According to r2SCAN, Ga2O4ScSe2Y (I4mm, No. 107) has an orientationally averaged electronic relative permittivity ε_r,∞ of 5.282 and a static refractive index n(0) averaged over directions of 2.298.
According to r2SCAN, rock-salt PoSr has an orientationally averaged electronic relative permittivity ε_r,∞ of 6.104, a static refractive index n(0) averaged over directions of 2.471 and an optical anisotropy Δn (n_e − n_o) of 0.000.
At the PBEsol level, Ga4Al2As5P (Cm) (remark: doubtful) shows an orientationally averaged electronic relative permittivity ε_r,∞ of 11.31 and a static refractive index n(0) averaged over directions of 3.363.
At the PBEsol level, BiBrCaS2 (C2/m, No. 12) shows an orientationally averaged electronic relative permittivity ε_r,∞ of 6.517 and a static refractive index n(0) averaged over directions of 2.553.
At the AK13 level, O4SbV (C2, No. 5) shows an orientationally averaged electronic relative permittivity ε_r,∞ of 4.058 and a static refractive index n(0) averaged over directions of 2.014.
According to PBEsol, K3Cu3P2 (R-3m) (remark: doubtful) has an orientationally averaged electronic relative permittivity ε_r,∞ of 7.812 and a static refractive index n(0) averaged over directions of 2.795.
At the PBEsol level, Be3HgS3Se (R3m, No. 160) (+1% uniaxial strain along [11-20]) (remark: doubtful) shows an orientationally averaged electronic relative permittivity ε_r,∞ of 6.588 and a static refractive index n(0) averaged over directions of 2.567.
According to HLE16, BrF2Na (P63/mmc, No. 194) (at 4 GPa) has an orientationally averaged electronic relative permittivity ε_r,∞ of 2.153 and a static refractive index n(0) averaged over directions of 1.467.
According to r2SCAN, Ag5Ba2SSbSe5 (Cm, No. 8) (remark: doubtful) has an orientationally averaged electronic relative permittivity ε_r,∞ of 9.180 and a static refractive index n(0) averaged over directions of 3.030.
At the r2SCAN+D3(BJ) level, La3InS6 (R3) shows an orientationally averaged electronic relative permittivity ε_r,∞ of 6.029, a static refractive index n(0) averaged over directions of 2.455 and an optical anisotropy Δn (n_e − n_o) of -0.055.
At the r2SCAN level, Ba3HfZr2O9 (P-3m1) shows an orientationally averaged electronic relative permittivity ε_r,∞ of 4.435, a static refractive index n(0) averaged over directions of 2.106 and an optical anisotropy Δn (n_e − n_o) of 0.000.
At the PBEsol level, HgLiRbTe2 (Cmme, No. 67) shows an orientationally averaged electronic relative permittivity ε_r,∞ of 6.110 and a static refractive index n(0) averaged over directions of 2.472.
According to LDA, AgBrI3Na3 (Pm-3m, No. 221) has an orientationally averaged electronic relative permittivity ε_r,∞ of 4.521, a static refractive index n(0) averaged over directions of 2.126 and an optical anisotropy Δn (n_e − n_o) of 0.000.
At the PBEsol level, C4Cd3N8Zn (R-3m, No. 166) shows an orientationally averaged electronic relative permittivity ε_r,∞ of 4.658, a static refractive index n(0) averaged over directions of 2.158 and an optical anisotropy Δn (n_e − n_o) of 0.754.
According to LDA, LiInO2 (I-42d) has an orientationally averaged electronic relative permittivity ε_r,∞ of 4.093, a static refractive index n(0) averaged over directions of 2.023 and an optical anisotropy Δn (n_e − n_o) of 0.039.
At the r2SCAN level, Ag4Au2NbS4Se4Ta (Pmm2, No. 25) shows an orientationally averaged electronic relative permittivity ε_r,∞ of 5.477 and a static refractive index n(0) averaged over directions of 2.340.
When AlP (sphalerite, F-43m) is measured, the electronic permittivity is 7.5 (derived from refractive index measurements). When AlP (zincblende, F-43m) is measured, the refractive index is 3 (300 K). At the r2SCAN level, AlP (P42/mnm, No. 136) shows an orientationally averaged electronic relative permittivity ε_r,∞ of 7.103, a static refractive index n(0) averaged over directions of 2.665 and an optical anisotropy Δn (n_e − n_o) of -0.044.
At the PBEsol level, Al4AsPSb2 (Pmm2, No. 25) (remark: doubtful) shows an orientationally averaged electronic relative permittivity ε_r,∞ of 10.77 and a static refractive index n(0) averaged over directions of 3.282.
In the lab, CdTe (F-43m) shows a refractive index of 2.67 (infrared). In the lab, CdTe (zincblende, F-43m) shows an electronic permittivity of 7.2 (300 K). According to PBEsol, CdTe (P3m1) (remark: doubtful) has an orientationally averaged electronic relative permittivity ε_r,∞ of 8.966 and a static refractive index n(0) averaged over directions of 2.994.
According to PBEsol, BaO6SrZr2 (Imm2, No. 44) has an orientationally averaged electronic relative permittivity ε_r,∞ of 4.811 and a static refractive index n(0) averaged over directions of 2.193.
According to LDA, LiN2Ta (I-42d, No. 122) has an orientationally averaged electronic relative permittivity ε_r,∞ of 6.299, a static refractive index n(0) averaged over directions of 2.510 and an optical anisotropy Δn (n_e − n_o) of 0.290.
At the PBEsol level, La2O4SeTeY2 (Amm2, No. 38) shows an orientationally averaged electronic relative permittivity ε_r,∞ of 6.749 and a static refractive index n(0) averaged over directions of 2.598.
At the r2SCAN+D3(BJ)-ATM level, FrNbS4Tl2 (I-42m, No. 121) (+1.6% uniaxial strain along [110], other dimensions held) shows an orientationally averaged electronic relative permittivity ε_r,∞ of 4.967 and a static refractive index n(0) averaged over directions of 2.229.
At the PBEsol level, BInN4Sc2 (Pm, No. 6) (remark: doubtful) shows an orientationally averaged electronic relative permittivity ε_r,∞ of 7.859 and a static refractive index n(0) averaged over directions of 2.803.
At the PBEsol level, MgSeTe3Zn3 (Pmm2, No. 25) (remark: doubtful) shows an orientationally averaged electronic relative permittivity ε_r,∞ of 7.768 and a static refractive index n(0) averaged over directions of 2.787.
At the r2SCAN level, AlCdCuTe3 (Cm, No. 8) (remark: doubtful) shows an orientationally averaged electronic relative permittivity ε_r,∞ of 8.445 and a static refractive index n(0) averaged over directions of 2.906.
At the r2SCAN level, BaO4SrZn2 (Pmn21, No. 31) shows an orientationally averaged electronic relative permittivity ε_r,∞ of 4.009 and a static refractive index n(0) averaged over directions of 2.002.
According to PBEsol, Li2Al2S3Se (C2) has an orientationally averaged electronic relative permittivity ε_r,∞ of 4.593 and a static refractive index n(0) averaged over directions of 2.143.
At the PBEsol level, Zn8SeTe7 (P-42m) (remark: doubtful) shows an orientationally averaged electronic relative permittivity ε_r,∞ of 8.926, a directionally averaged lattice thermal conductivity κ_L at 300 K of 13.12 W/(m K), an in-plane (⊥ c) lattice thermal conductivity at 300 K of 13.26 W/(m K), a lattice thermal conductivity parallel to c (300 K) of 12.82 W/(m K), a lattice thermal conductivity (κ_xx + κ_yy + κ_zz)/3 at 300 K with one isotope per element of 13.50 W/(m K) and a static refractive index n(0) averaged over directions of 2.988.
According to PBEsol, O8PbSiSn5 (Imm2, No. 44) has an orientationally averaged electronic relative permittivity ε_r,∞ of 5.708 and a static refractive index n(0) averaged over directions of 2.389.
At the PBEsol level, Ca4Li2NPSe2 (I4/mmm, No. 139) (remark: doubtful) shows an orientationally averaged electronic relative permittivity ε_r,∞ of 7.111 and a static refractive index n(0) averaged over directions of 2.667.
According to PBEsol, AgCuMgSe2 (P2/c, No. 13) (remark: doubtful) has an orientationally averaged electronic relative permittivity ε_r,∞ of 8.621 and a static refractive index n(0) averaged over directions of 2.936.